NaRhS2 in R-3m by PET-OMat-S (machine-learned potential) -> formation energy -0.76 eV per atom
KNaPH in P3m1 by DFT (PBEsol) -> formation energy -0.33 eV per atom
Ge2Bi2S5 in P3m1, P3m1 site ordering, fraction of unlike pairs = 21% by rev-vdW-DF2 -> formation energy -0.34 eV per atom
ordered Ta2.5Nb0.5Si2 in P4/m by DFT (PBEsol) -> formation energy -0.62 eV per atom
Ti2MnNi2CoAl2 in P-4m2 by DFT (r2SCAN) (remark: doubtful: it includes the strain energy of another functional's geometry) -> formation energy -0.50 eV per atom
BiTaS4 in C2/m by MACE-MPA-0 (machine-learned potential) (remark: doubtful: it includes the strain energy of another functional's geometry) -> formation energy -0.60 eV per atom
Hg3Ga2O6 in R-3c by DFT (r2SCAN) -> formation energy -0.86 eV per atom
ordered In0.4Ga0.6As in Imm2 by WC (remark: doubtful: it includes the strain energy of another functional's geometry) -> formation energy -0.25 eV per atom
tetragonal Rh2CoSb by hybrid DFT (HSE06) -> formation energy -0.61 eV per atom
Mn5Co in Cmmm by DFT (LDA) (remark: doubtful) -> formation energy -0.03 eV per atom
SnO in Pmn21 by r²SCAN+rVV10 -> formation energy -1.36 eV per atom [experiment: SnO (P4/nmm): formation enthalpy -280.7 kJ/mol (298 K)]
CsCu2P in I41/amd by DFT (PBEsol) -> formation energy -0.11 eV per atom
ZrMoSe2Te2 in P-3m1 by rev-vdW-DF2 -> formation energy -0.64 eV per atom
Ag3GaTe4 in I-42m by DFT (r2SCAN) -> formation energy -0.15 eV per atom
ScNbNi4Al2 in P-6m2 by TM -> formation energy -0.48 eV per atom
GeBi4STe6 in P-3m1 by DFT (LDA) (remark: doubtful: it includes the strain energy of another functional's geometry) -> formation energy -0.21 eV per atom
K2Au2TiTe4 in C222 by hybrid DFT (HSE06) -> formation energy -0.72 eV per atom
WAs in P4/nmm by SCAN (remark: doubtful: it includes the strain energy of another functional's geometry) -> formation energy 0.17 eV per atom
In4Sb3PS4 in Cm by BEEF-vdW (remark: doubtful: it includes the strain energy of another functional's geometry) -> formation energy -0.31 eV per atom
Fe5Ge2Si in Fmmm by DFT (PBEsol) (remark: not the ground state) -> formation energy -0.20 eV per atom
CaNiO in P42/mmc by optB86b-vdW -> formation energy -1.62 eV per atom
Hf4Pd2AgAu5 in I4mm, I4mm site ordering, fraction of unlike pairs = 50% by vdW-DF (remark: doubtful: it includes the strain energy of another functional's geometry) -> formation energy -0.55 eV per atom
TaCo6Ti5 in Cmmm by DFT (r2SCAN) -> formation energy -0.39 eV per atom
Hf3GeO in Cmcm by mBEEF (remark: doubtful: it includes the strain energy of another functional's geometry) -> formation energy -1.43 eV per atom
Co4CuIn3 in P3m1 by DFT (PBEsol) -> formation energy 0.40 eV per atom
Cd4HgTe2Se3 in Cm by DFT (PBEsol) (remark: doubtful: it relaxed to a cell whose proportions differ from the given one's by over 8%) -> formation energy -0.40 eV per atom
SnSTe in P-6m2 by r²SCAN+rVV10 -> formation energy -0.06 eV per atom
Sc4BiTe3 in Pmmm by DFT (PBEsol) -> formation energy -1.06 eV per atom
RbSeO2F in P21/m by DFT (PBEsol) -> formation energy -1.61 eV per atom
BaRu2BiP in I4mm by DFT (PBEsol) -> formation energy -0.54 eV per atom
TiVAs in P-62m by MS-B86bl (remark: doubtful: it includes the strain energy of another functional's geometry) -> formation energy -0.79 eV per atom
TlSe-type In0.5Ga0.5Se in I4/mcm by DFT (r2SCAN) -> formation energy -0.59 eV per atom